First-principles data

Task: estimate the r2SCAN+rVV10 result for CuMgScSn (#216) (at the lattice parameters of MgScPdSn) (remark: doubtful).
Answer: density of states within about 0.2 eV of the Fermi energy 0.367 states/eV per atom and average electron speed at the Fermi level 4.863 10⁵ m/s